Task: estimate the DD-PBE0 on HSE06 geometries result for an Ag substitutional on Ti (Ag_Ti) in rutile TiO2 in No. 136 (charge 0, spin 1/2, about D2h symmetry, nucleus: O with 2 Ti at 1.92 to 2.01 Å and 1 Ag at 2.01 Å, 2.01 Å from the atom with the most spin, mean of 4 alike) (remark: this charge is never the stable one).
Answer: isotropic ¹⁷O hyperfine coupling a -11.7 MHz, axial ¹⁷O hyperfine coupling b (A∥ = a + 2b) -6.39 MHz, quadrupole coupling eQVzz/h of ¹⁷O -8.28 MHz and net spin on the atom (in its Voronoi cell) 0.036 electrons

Q: What does r2SCAN on HSE06 geometries give for the Mg-Zn pair (Mg_Al–Zn_Al) in alpha-Al2O3 in No. 167 (charge -1, spin 1/2, about C1 symmetry, nucleus: O with 2 Al at 1.86 to 1.97 Å, 1 Mg at 1.98 Å and 1 Zn at 2.08 Å, with the most spin) (remark: HSE06, which gave the structure, may spread the hole too far; in a test radical the isotropic part was over 25% off the all-electron value)?
A: The isotropic ¹⁷O hyperfine coupling a is -60.1 MHz and the axial ¹⁷O hyperfine coupling b (A∥ = a + 2b) is -68.4 MHz.

Q: What does HSE06 give for a Ni substitutional on Ge (Ni_Ge) in argutite (GeO2) (charge -1, spin 1/2, about D2h symmetry, nucleus: O with 3 Ge at 1.86 to 1.89 Å, 4.38 Å from the atom with the most spin, mean of 2 alike)?
A: The isotropic ¹⁷O hyperfine coupling a is -9.17 MHz, the axial ¹⁷O hyperfine coupling b (A∥ = a + 2b) is -1.13 MHz, the quadrupole coupling eQVzz/h of ¹⁷O is 7.80 MHz, the field-gradient asymmetry η is 0.12, the net spin on the atom (in its Voronoi cell) is 0.006 electrons and the net s spin on the atom (in its PAW sphere) is 0.001 electrons.

Task: estimate the DD-PBE0 on HSE06 geometries result for the N-N pair (N_O–N_O) in hexagonal La2O3 in No. 164 (charge +2, spin 1, on the O site with 6 La at a mean 2.73 Å and the O site with 4 La at a mean 2.39 Å, about Cs symmetry, nucleus: O with 6 La at 2.61 to 2.88 Å, 4.11 Å from the atom with the most spin, mean of 2 alike).
Answer: isotropic ¹⁷O hyperfine coupling a -0.85 MHz, axial ¹⁷O hyperfine coupling b (A∥ = a + 2b) -0.66 MHz, quadrupole coupling eQVzz/h of ¹⁷O 0.59 MHz and net spin on the atom (in its Voronoi cell) 0.009 electrons

Q: What does DD-PBE0 on HSE06 geometries give for the As-Sn pair (As_Si–Sn_Si) in alpha-quartz SiO2 (charge 0, spin 1/2, about C1 symmetry, nucleus: O with 1 Si at 1.62 Å and 1 As at 1.79 Å, 1.79 Å from the atom with the most spin) (remark: this charge is never the stable one)?
A: The isotropic ¹⁷O hyperfine coupling a is -160 MHz, the axial ¹⁷O hyperfine coupling b (A∥ = a + 2b) is -32.5 MHz, the quadrupole coupling eQVzz/h of ¹⁷O is -6.78 MHz and the net spin on the atom (in its Voronoi cell) is 0.191 electrons.

Task: estimate the DD-PBE0 on HSE06 geometries result for the Ti-Y pair (Ti_Hf–Y_Zr) in ZrHfO4 in No. 7 (polar orthorhombic phase, Hf and Zr in alternate (001) planes, charge 0, spin 1/2, about C1 symmetry, nucleus: O with 2 Hf at 2.07 to 2.12 Å, 1 Zr at 2.21 Å and 1 Y at 3.02 Å, 2.78 Å from the atom with the most spin) (remark: a lower, rearranged state exists).
Answer: isotropic ¹⁷O hyperfine coupling a -4.58 MHz, axial ¹⁷O hyperfine coupling b (A∥ = a + 2b) -4.80 MHz, quadrupole coupling eQVzz/h of ¹⁷O 0.90 MHz and net spin on the atom (in its Voronoi cell) 0.027 electrons

Task: estimate the r2SCAN on HSE06 geometries result for a Re substitutional on Zn (Re_Zn) in wurtzite ZnO in No. 186 (charge +3, spin 1, about C3v symmetry, nucleus: O with 4 Zn at 1.93 to 1.99 Å, 3.99 Å from the atom with the most spin, mean of 6 alike) (remark: in a test radical the isotropic part was over 25% off the all-electron value).
Answer: isotropic ¹⁷O hyperfine coupling a -1.73 MHz and axial ¹⁷O hyperfine coupling b (A∥ = a + 2b) -0.33 MHz

Q: What does PBEsol on HSE06 geometries give for Ca on Zr's site in monoclinic ZrO2 in P21/c (charge -1, spin 1/2, about C1 symmetry, nucleus: O with 2 Zr at 2.12 to 2.22 Å and 1 Ca at 2.28 Å, with the most spin) (remark: this charge is never the stable one)?
A: The isotropic ¹⁷O hyperfine coupling a is -18.3 MHz, the axial ¹⁷O hyperfine coupling b (A∥ = a + 2b) is -82.3 MHz, the quadrupole coupling eQVzz/h of ¹⁷O is -9.51 MHz and the net spin on the atom (in its Voronoi cell) is 0.571 electrons.

Task: estimate the DD-PBE0 on HSE06 geometries result for a Pd substitutional on Sn (Pd_Sn) in rutile SnO2 in No. 136 (charge +1, spin 1/2, about C2v symmetry, nucleus: O with 1 Pd at 1.95 Å and 2 Sn at 2.27 Å, with the most spin).
Answer: isotropic ¹⁷O hyperfine coupling a -56.2 MHz, axial ¹⁷O hyperfine coupling b (A∥ = a + 2b) -115 MHz, quadrupole coupling eQVzz/h of ¹⁷O -9.19 MHz and net spin on the atom (in its Voronoi cell) 0.773 electrons

Q: What does r2SCAN on HSE06 geometries give for the Be-Ge pair (Be_Ga–Ge_Ga) in beta-Ga2O3 (charge +1, spin 1/2, on the Ga site with 4 O at a mean 1.84 Å and the Ga site with 4 O at a mean 1.84 Å, about C1 symmetry, nucleus: O with 1 Be at 1.60 Å and 2 Ga at 1.84 to 1.95 Å, 2.65 Å from the atom with the most spin) (remark: in a test radical the isotropic part was over 25% off the all-electron value)?
A: The isotropic ¹⁷O hyperfine coupling a is -8.18 MHz and the axial ¹⁷O hyperfine coupling b (A∥ = a + 2b) is -9.75 MHz.

Q: What does PBEsol on HSE06 geometries give for the C-O pair (C_N–O_N) in sinoite (Si2N2O) (charge +1, spin 1/2, about C1 symmetry, nucleus: O with 2 Si at 1.61 to 1.63 Å, 2.76 Å from the atom with the most spin)?
A: The isotropic ¹⁷O hyperfine coupling a is -16.4 MHz, the axial ¹⁷O hyperfine coupling b (A∥ = a + 2b) is -4.04 MHz, the quadrupole coupling eQVzz/h of ¹⁷O is -4.81 MHz and the net spin on the atom (in its Voronoi cell) is 0.027 electrons.

Q: What does r2SCAN on HSE06 geometries give for the Ga-Li pair (Ga_Mg–Li_Mg) in rock-salt MgO (charge +1, spin 1/2, about Cs symmetry, nucleus: O with 6 Mg at 2.08 to 2.15 Å, 2.92 Å from the atom with the most spin, mean of 2 alike) (remark: HSE06, which gave the structure, may spread the hole too far; in a test radical the isotropic part was over 25% off the all-electron value)?
A: The isotropic ¹⁷O hyperfine coupling a is -5.01 MHz and the axial ¹⁷O hyperfine coupling b (A∥ = a + 2b) is -7.77 MHz.

Task: estimate the r2SCAN on HSE06 geometries result for the Al-Cu pair (Al_Hf–Cu_i) in m-HfO2 (charge +3, spin 1/2, about C1 symmetry, nucleus: O with 1 Cu at 1.80 Å, 1 Al at 2.18 Å and 2 Hf at 2.23 to 2.36 Å, 2.61 Å from the atom with the most spin) (remark: in a test radical the isotropic part was over 25% off the all-electron value).
Answer: isotropic ¹⁷O hyperfine coupling a -5.35 MHz and axial ¹⁷O hyperfine coupling b (A∥ = a + 2b) -6.08 MHz

Task: estimate the PBEsol on HSE06 geometries result for Co on Ti's site in tetragonal SrTiO3 in I4/mcm (charge 0, spin 1/2, about C1 symmetry, nucleus: O with 1 Ti at 1.92 Å, 1 Co at 1.94 Å and 4 Sr at 2.67 to 2.78 Å, 1.94 Å from the atom with the most spin) (remark: some of the distortion may be the host's own).
Answer: isotropic ¹⁷O hyperfine coupling a -1.33 MHz, axial ¹⁷O hyperfine coupling b (A∥ = a + 2b) -4.42 MHz, quadrupole coupling eQVzz/h of ¹⁷O -4.34 MHz and net spin on the atom (in its Voronoi cell) 0.019 electrons

Q: What does PBEsol on HSE06 geometries give for the Al-H pair (Al_Si–H_i) in HfSiO4 in No. 141 (charge +1, spin 1/2, about C1 symmetry, nucleus: O with 1 Si at 1.63 Å and 2 Hf at 2.12 to 2.33 Å, 2.67 Å from the atom with the most spin)?
A: The isotropic ¹⁷O hyperfine coupling a is -4.90 MHz, the axial ¹⁷O hyperfine coupling b (A∥ = a + 2b) is -11.6 MHz, the quadrupole coupling eQVzz/h of ¹⁷O is 2.44 MHz and the net spin on the atom (in its Voronoi cell) is 0.073 electrons.